RPBE//r2SCAN+rVV10 predicts that HCl-adsorbed aminated monoclinic HfO2(001) (5.7 HCl/nm² on a surface with 3.8 bridging NH2/nm² and 3.8 bridging OH/nm²) (lateral cell area of 1.05 nm²) (remark: a rebuilt layer, which a real surface needn't reach; the starting surface has a lower form) has a vacuum level shift relative to the unmodified surface, referenced to the electrostatic potential deep in the slab of 0.87 eV.
HSE06 on r2SCAN geometries predicts that an In atom (neighbours O at 2.10, 2.11, 2.12, 2.14 and 2.23 Å; nearest metal Ga at 2.94 Å; 2.54 Å from the defect) at an O vacancy (charge +1; the missing O was bonded to 2 In, 1 Ga and 1 Zn; nearest metals Ga at 1.7 Å, Zn at 2.0 Å, In at 2.5 Å, In at 2.9 Å and Ga at 3.2 Å) in reduced-density amorphous InGaZnO4 (ρ = 5.53 g cm⁻³) (remark: not checked against measurements; a learned potential made the glass; this method's Ga and In couplings were 30 to 70% too small in two measured radicals; the isotropic part lacks core polarization; this form is never the stable one in HSE06) has a ¹¹⁵In Fermi contact hyperfine coupling of 122 MHz, an A_min(¹¹⁵In) (hyperfine principal value of smallest magnitude) of 112 MHz, a ¹¹⁵In hyperfine coupling tensor principal component (intermediate in magnitude) of 113 MHz and a strongest principal hyperfine coupling to the indium-115 nucleus of 142 MHz.
vdW-DF2 gives AsH3/NiAl(110), clean surface (intact molecule, surface coverage 1.08 nm^-2) (remark: the same calculation in r2SCAN+rVV10 missed its lab check; at best metastable, as a reacted form is lower in r2SCAN+rVV10) an electronic adsorption energy ΔE_ads, exothermic negative of -0.16 eV.
DFT (PBEsol) gives dual cation-doped m-Hf0.5Zr0.5O2 (P21/c) with Al on 6.25% and Ge on 3.12% of cation sites and charge-compensating vacancies on 1.56% of O sites (fully relaxed, single Zr15Hf14Al2GeO63 SQS) (remark: not checked against measurements) an energy relative to the polar orthorhombic Pca2_1 phase of -40.7 meV per formula unit.
a collision-limit estimate on r2SCAN-D4//PBE0-D3(BJ) predicts that the gas-phase reaction Fe(tfac)3 → Fe(tfac)2 + tfac (tfac: trifluoroacetylacetonato) (remark: not checked against measurements; a ground state's spin is unsure) has a log10 of the upper-bound first-order rate constant (s⁻¹) in the high-pressure limit at 200 °C of -6.0, a log10 of the upper-bound first-order rate constant (s⁻¹) in the high-pressure limit at 300 °C of -1.3 and a log10 of the upper-bound first-order rate constant (s⁻¹) in the high-pressure limit at 400 °C of 2.0.
DFT (PBEsol) predicts that a stack of monoclinic HfO2(010) between Pt(111) electrodes (interface number 1) (remark: one small model of the interface; the same calculation in HSE06 failed its lab check) has a SBH for electrons at the metal/oxide contact of 1.93 eV.
HISS predicts that the Si(Zr) defect in m-ZrO2 (M_tot = 1 μ_B at q = +1, M_tot = 0 μ_B at q = 0, metastable state at q = 0) (remark: it has rearranged away from the named sites; such values missed their lab check) has a 0 K emission peak width (FWHM) for capture of a CBM electron by the +1 charge state of 0.62 eV.
CCSD(T)//ωB97X-D3(BJ) gives gaseous GeHF (name: fluorogermylene) an IP_vert of 10.05 eV.
r2SCAN+rVV10 predicts that wurtzite GaN co-doped with Zn (16.7% of cation sites) and Si (16.7% of cation sites) ((0001) film, εxx = εyy = -2%, single SQS cell (Ga32Zn8Si8N48)) (remark: not checked against measurements) has a longitudinal bulk acoustic wave velocity along the c axis, open circuit of 8.63 km s⁻¹.
r2SCAN+rVV10 predicts that one Ir atom on free-standing monolayer 1H-MoS2 with two S vacancies, one in each face and as close as they can be, at 4% biaxial tension (where it lands, in a periodic sheet of 79 atoms) has a HOMO energy relative to the vacuum level on the atom's side of -5.84 eV and a lowest unoccupied molecular orbital (LUMO) energy with respect to the vacuum on the atom's side of the sheet of -5.31 eV.
rev-vdW-DF2 gives the reaction 2 MoO2Cl2(g) + SiH(CH3)3(g) → Mo(s) + MoOCl2(g) + SiCl2(g) + 3 CO(g) + 5 H2(g) (remark: this method missed its lab check, putting depositions too far uphill) a reaction energy without zero-point or thermal corrections of 9.46 eV, a Gibbs free energy of reaction at 200 °C and 1 bar partial pressure of each gas of 3.91 eV, a Gibbs free energy of reaction at 300 °C and 1 bar partial pressure of each gas of 2.97 eV and a Gibbs free energy of reaction at 400 °C and 1 bar partial pressure of each gas of 2.02 eV.
ωB97M-V//ωB97X-D3(BJ) gives the gas-phase dissociation Hf(tBu)Cl3⁺ → HfCl3 + tBu⁺ (remark: not checked against measurements) a fragmentation energy at 0 K of 1.40 eV.
PBEsol ΔSCF on r2SCAN geometries predicts that B on C's site next to P on Si's site in 4H-SiC in P63mc (4H polytype, charge 0, on the C site with 4 Si at 1.89 Å and the Si site with 4 C at 1.88 to 1.89 Å, atom: P with 3 C at 1.84 Å and 1 B at 1.85 Å, part of the defect) (remark: such values missed their lab check, which had only other elements) has a P 2p XPS chemical shift vs. P on the Si site (q = +1) of -1.19 eV.
DFT (PBEsol) predicts that Mn in hcp Ru at the symmetric tilt grain boundary with boundary plane (11-21) and rotation axis [1-100] (one segregated atom for every 0.84 nm² of boundary) (remark: the same calculation in r2SCAN missed its lab check) has a segregation energy at the most stable site, relative to a substitutional site in bulk Ru (negative = favorable segregation) of -0.24 eV.
HISS predicts that an O vacancy filled by one H in amorphous In-Ga-Zn oxide, In:Ga:Zn atomic ratio 3:1:2 (mean over sites, EF = E_CBM, vs. ½O2 and ½H2) (remark: a learned potential made the glass; not checked against measurements; some of its traps are shallow in r2SCAN, and may ionise in a larger cell) has a formation energy in charge state -1 of 4.76 eV.
r2SCAN meta-GGA predicts that the prismatic stacking fault on (11-20) in BN in P63mc (with a shift of 1/2[1-101], repeated every 31 Å) (remark: not checked against measurements) has a theoretical band gap of the perfect crystal of 5.735 eV.
RPBE-D3//r2SCAN+rVV10 predicts that HF on the hydroxylated (111) surface of cubic bixbyite In2O3, 3.4 bridging OH nm⁻² (coverage 0.56 per nm², reacted: split into F (on In) and H (on O), 1 F-H bond opened) (remark: not checked against measurements; other products may be lower) has a reactive adsorption energy from the gas (negative if exothermic) of -1.13 eV.
r2SCAN+rVV10//rev-vdW-DF2 predicts that Si3H8 adsorbed on Si-terminated PtSi(011) (axes b < a < c) (remark: the same calculation in rev-vdW-DF2 missed its lab check) has an adsorbate binding energy (negative = attractive) of -0.51 eV and a formation energy relative to SiH4(g) and H2(g) of -0.33 eV.
DD-RSH-CAM predicts that Zn on W's site in 2H-WS2 in P63/mmc (remark: a lower state may be missing) has a charge-state transition level (-/0) referenced to the VBM of 0.27 eV, a charge-state transition level (-/0) under the CBM of 1.35 eV, a charge-state transition level (2-/-) referenced to the VBM of 1.08 eV and a charge-state transition level (2-/-) under the CBM of 0.54 eV.
HSE06 hybrid DFT predicts that defect complex V_O + 2 F near the heterointerface of an amorphous HfO2 film on amorphous In2O3 (6.5 Å into the a-In2O3 from interface 1) (remark: one site in one model) has a M_tot (spin) for charge state +1 of 1 Bohr magnetons and a highest Hirshfeld atomic spin density, on O, q = +1 of 0.61 Bohr magnetons.
r2SCAN+rVV10 predicts that HfCl4 adsorbed on a full inhibitor layer of aniline (bound by aniline → aniline*; 1.8 per nm²) on bare platinum(111) (lateral cell area: 1.67 nm²) (remark: it binds more strongly between the inhibitors) has a shortest distance from the molecule's Hf to an inhibitor's N of 2.37 Å, a h(Hf) of the precursor above the uppermost heavy atom of the unperturbed layer of 2.1 Å and a Bader charge of the adsorbate of -0.10 e.
r2SCAN on r2SCAN+rVV10 geometries gives reacted ZnEt2 (split into C2H5Zn (on Cu) and C2H5 (on Cu)) on bare Cu(111) (coverage 0.67 per nm²) (remark: other products may be lower) a post-adsorption work function φ of 4.51 eV.
DFT-LDA predicts that a bilayer of α-In2Se3 (fourfold side up) on α-In2Se3 (fourfold side down) in AbBcA BaCcB stacking (sites lettered from the bottom, anions in capitals, doped by two symmetric gates, carriers at 300 K, atoms held fixed, steps are vacuum above minus below, each extrapolated to the plane midway between the outermost atoms) (remark: the same calculation in r2SCAN+rVV10 missed its lab check) has a potential jump when doped with 3×10¹³ e⁻/cm² of 27.4 mV.
scalar-relativistic r2SCAN predicts that the Kr–Re pair (neutral atoms, isolated) (unrestricted formalism, lowest electronic state obtained) has a total spin squared ⟨S²⟩ at an interatomic distance of 0.35 Å of 0.77, a total spin squared ⟨S²⟩ at an interatomic distance of 0.4 Å of 0.77, a total spin squared ⟨S²⟩ at an interatomic distance of 0.45 Å of 0.77, a total spin squared ⟨S²⟩ at an interatomic distance of 0.5 Å of 0.77, a total spin squared ⟨S²⟩ at an interatomic distance of 0.6 Å of 0.76 and a total spin squared ⟨S²⟩ at an interatomic distance of 0.7 Å of 0.76.
transition-state theory on ωB97M-V//PBE0-D3(BJ) predicts that the gas-phase reaction Ir(EtCp)(cod) + HF → IrF(cod) + EtCpH (cod: 1,5-cyclooctadiene) (remark: not checked against measurements; the saddle lies below the separated products; the barrier from the reactants' complex may be much higher) has a lg(k′/s⁻¹) at 200 °C and 100 Pa coreactant partial pressure, pseudo-first-order of -11.1, a lg(k′/s⁻¹) at 300 °C and 100 Pa coreactant partial pressure, pseudo-first-order of -7.4 and a lg(k′/s⁻¹) at 400 °C and 100 Pa coreactant partial pressure, pseudo-first-order of -5.9.
harmonic transition-state theory on rev-vdW-DF2 gives the reaction CHCHCHC(C)CH* → CHCHCH* + CHCC* on Ni-terminated δ-Ni2Si(100) (axes b < a < c) (remark: this method missed its lab check on barriers) a log10 of the rate constant of the forward reaction in s⁻¹ at 200 °C of -1.7, a log10 of the rate constant of the forward reaction in s⁻¹ at 300 °C of 1.0, a log10 of the rate constant of the forward reaction in s⁻¹ at 400 °C of 2.9 and a log10 kb (s⁻¹ per site, unit coverages) at 300 °C of 2.7.
RPBE-D3//r2SCAN+rVV10 gives HF adsorbed on amorphous SiO2 with 2.1 OSiMe3 and 2.1 OH per nm² (coverage 0.69 per nm², intact) (remark: not checked against measurements; distant slab atoms move, so it may depend on the cell's size; one small patch, and a learned potential made the glass; the surface is metastable, as it has a lower form) an electronic adsorption energy ΔE_ads, exothermic negative of -0.43 eV.
PBEsol on HSE06 geometries predicts that the v(Ga)-Ti(Ga) associate in beta-Ga2O3 (charge 0, spin 1, on the Ga site with 4 O at a mean 1.84 Å and the Ga site with 4 O at a mean 1.84 Å, about C2h symmetry, nucleus: Ga with 6 O at 1.92 to 2.08 Å, 1.98 Å from the atom with the most spin, mean of 4 alike) (remark: the isotropic part lacks core polarization) has a ⁶⁹Ga isotropic hyperfine coupling of -47.6 MHz and an axial hyperfine coupling constant b of ⁶⁹Ga (with A∥ = a + 2b) of -0.15 MHz.
HSE06 hybrid DFT predicts that the Si3≡Si• center with its central Si replaced by P near the interface between HfO2 and Si(001) (0.7 Å inside the Si from interface 2, where its bottom (001) surface meets HfO2) (remark: one site in one model) has a M_tot (spin) for charge state 0 of 0.00 Bohr magnetons, a nearest-neighbor distance of the P atom, to Si, charge state 0 of 2.287 Å and a q_IAO(P), charge state 0 of -0.34 e.
PBEsol on rescaled r2SCAN geometries gives an unsupported 1.12-nm-thick nanosheet with (111) faces, made of AlIr in Pm-3m (13-atomic-layer slab with two Al-terminated surfaces) a density of states at the Fermi level of 0.296 states/(eV atom).
optB88-vdW//rev-vdW-DF2 predicts that the reaction AlH(CH3)Cl* → AlH(CH3)* + Cl* on Al/Rh-terminated RhAl(110) (remark: the same calculation in rev-vdW-DF2 missed its lab check) has an activation energy from the adsorbed reactant of 0.15 eV and an Ea,app (from the gas-phase reactant) of -2.43 eV.
DD-r2SCAN predicts that the Mg(Hf) defect in ZrHfO4 in Pc (total spin moment of 0 μB in the 0 charge state and 1 μB in the -1 charge state) (remark: the same atoms are lower as another defect; one charge is never the lowest (negative U); from an extrapolated curve; such values missed their lab check) has a Franck–Condon shift dFC in charge state 0, from the geometry of charge state -1 of 2.99 eV and a Franck–Condon shift dFC in charge state -1, from the geometry of charge state 0 of 4.55 eV.